Calculated properties

HSE06 run on CsBa2Fe2F11 [I4/mmm] finished: calculated least direct gap = 5.15 eV